Calculated properties

Task: estimate the optPBE-vdW result for Au incorporated on the Zn sublattice in La2Pt3Zn2 intermetallic in P21/m (1-in-8 replacement).
Answer: DOS within ~0.4 eV of EF 0.502 states/eV per atom

Q: What does r2SCAN give for V4MoRh5 intermetallic in P4/mmm?
A: The formation energy per atom is -0.36 eV atom⁻¹.